DFT results

* elementary step CHNH2* → CHNH* + H* on the Si-terminated (011) surface of PtSi (axes b < a < c): RPBE//rev-vdW-DF2 intrinsic activation energy of the surface step, from the adsorbed reactant 0.77 eV
* reaction MoCp(CO)2(NO)* → MoCp(CO)(NO)* + CO* on Mo(110) precovered with 4.6 H per nm², slab area 1.75 × 10⁻¹⁴ cm² per cell: RPBE//rev-vdW-DF2 intrinsic activation energy of the surface step, from the adsorbed reactant 0.51 eV, transition-state level on the energy profile, with the gas-phase reactant as zero -2.91 eV, TS energy shift, covered minus clean surface, gas-referenced 0.00 eV
* elementary step cyclo[C(CH(CH3)2)CH2CH2CH(CH3)CHCH]* -> cyclo[C(CH(CH3)2)CH2CH2C(CH3)CHCH]* + H* on the Ru(0001) surface: rev-vdW-DF2 (remark: this method missed its lab check) intrinsic activation energy of the surface step, from the adsorbed reactant 0.62 eV
* *MoOI2 → *MoI2 + *O on t-MoSi2(112) (tetragonal phase, Si-terminated): optB88-vdW//rev-vdW-DF2 (remark: the same calculation in rev-vdW-DF2 missed its lab check) intrinsic activation energy of the surface step, from the adsorbed reactant 0.34 eV
* reaction Al(iPr-amd)(CH3)2* → Al(iPr-amd)(CH3)* + CH3* on Al/Co-terminated CoAl(110), iPr-amd: N,N'-diisopropylacetamidinate: rev-vdW-DF2 (remark: this method missed its lab check) intrinsic activation energy of the surface step, from the adsorbed reactant 0.00 eV, transition-state level on the energy profile, with the gas-phase reactant as zero -1.36 eV
* the reaction Al(N(CH3)2)(Cp)* → Al(Cp)* + N(CH3)2* on Al-terminated Al3Ta(110): RPBE//rev-vdW-DF2 intrinsic activation energy of the surface step, from the adsorbed reactant 0.98 eV
* the reaction BOC(CH3)(CHC(CH3)(O))* → acac* + B* on Ir(111), acac: acetylacetonate: r2SCAN+rVV10//rev-vdW-DF2 (remark: the same calculation in rev-vdW-DF2 missed its lab check) intrinsic activation energy of the surface step, from the adsorbed reactant 1.75 eV
* the reaction CH2CH* → CH2* + CH* on Al-terminated γ-TiAl(110): r2SCAN+rVV10//rev-vdW-DF2 (remark: the same calculation in rev-vdW-DF2 missed its lab check; the slab's lower magnetic state isn't used) intrinsic activation energy of the surface step, from the adsorbed reactant 0.85 eV
* RhH(CO)3* → RhH(CO)2* + CO* on Rh(111): RPBE//rev-vdW-DF2 intrinsic activation energy of the surface step, from the adsorbed reactant 0.26 eV
* the reaction CH3CH2CH3* → CH3CHCH3* + H* on Si-terminated C49-TiSi2(021) (axes a < c < b): RPBE//rev-vdW-DF2 (remark: the reactant is unbound in this method, so this means little) intrinsic activation energy of the surface step, from the adsorbed reactant 1.76 eV
* loss of one N atom from adsorbed NC(O)O to the Cu(111) surface, leaving CO2* and N*: rev-vdW-DF2 (remark: this method missed its lab check) intrinsic activation energy of the surface step, from the adsorbed reactant 0.51 eV
* Mo(HBr)N* → MoN* + HBr* on the Mo/N-terminated β-Mo2N(001) surface: rev-vdW-DF2 (remark: this method missed its lab check; the top lies below the separated reactants or products) intrinsic activation energy of the surface step, from the adsorbed reactant 0.23 eV